| Crystal | Case | Theory | Remark | Voronoi spin population of the atom [electrons] | l = 1 component of the spin population in the atom's PAW sphere [electrons] | d-projected spin magnetization within the atom's PAW sphere [electrons] |
|---|---|---|---|---|---|---|
| monoclinic HfO2 | S_O-In_Hf, charge 0, spin 1/2, on the O site with 3 Hf at a mean 2.08 Å, about C1 symmetry, nucleus: Hf with 7 O at 2.07 to 2.24 Å and 1 S at 2.82 Å, 2.82 Å from the atom with the most spin | HSE | this charge is never the stable one | -0.009 | -0.001 | -0.009 |